DFT results

| compound | case | functional | remark | quadrupole coupling C_Q of ⁷¹Ga [MHz] |
|---|---|---|---|---|
| amorphous In-Ga-O with In:Ga = 1:5 | Ga atom (bonded to 4 O; 3.70 Å from the defect) at an O vacancy (charge +2; the missing O was bonded to 1 In and 2 Ga; nearest metals Ga at 2.1 Å, In at 2.3 Å, Ga at 3.1 Å, Ga at 3.5 Å and In at 3.6 Å) | LAK on r²SCAN geometries | such values missed their lab check; a learned potential made the glass | 30.8 |